{"formula": "fluorite-type PtIn2(111)/hexagonal BN(0001) stack", "xc": "r²SCAN+rVV10 with HSE06 band edges", "remark": "this method failed a lab check: a barrier's change between two metals on one substrate", "Schottky barrier to the conduction band [eV]": 2.49, "Schottky barrier to the valence band [eV]": 3.02}